First-principles data

## YScPd (001) surface (space group Pnma, orthorhombic), 4.2 Å thick
HSE06 hybrid DFT results
remark: doubtful: it includes the strain energy of another functional's geometry
surface energy: 1.02 J/m²

## ordered InSe0.75S0.25, neutral missing In atom (VIn) (site 3 of 8) in a sheet, 32-atom simulation cell
HSE06 hybrid DFT results
remark: doubtful
work function: 5.91 eV

## Ga3P2As (space group P3m1, trigonal), neutral As on the Ga site (AsGa) (site 4 of 6), 48-atom supercell, referenced to the pure elements
HSE06 hybrid DFT results
remark: doubtful: it includes the strain energy of another functional's geometry
formation energy: 2.71 eV

## NbPd12Sn3 (space group P4/mmm, tetragonal), As-for-Sn substitution (AsSn) (site 2 of 2), 1/6 substitution
HSE06 hybrid DFT results
density of states within about 0.4 eV of the Fermi level: 0.290 states/eV per atom

## La2ZnRhO6 (010) surface (space group P21/c, monoclinic), 11.3 Å thick
GGA-PBEsol results
calculated band gap: 0.00 eV

## Ta5Mo (space group P-3m1)
HSE06 hybrid DFT results
density of states within about 0.4 eV of the Fermi level: 0.857 states/eV per atom

## HfS2 (space group Fd-3m, cubic), neutral O interstitial (O(i)), sulfur-rich, 24 atoms/cell
WC results
remark: doubtful: it includes the strain energy of another functional's geometry
formation energy: -1.11 eV

## YScAs (space group P4/nmm), (100) surface, 6.1 Å film
GGA-PBEsol results
calculated band gap: 0.00 eV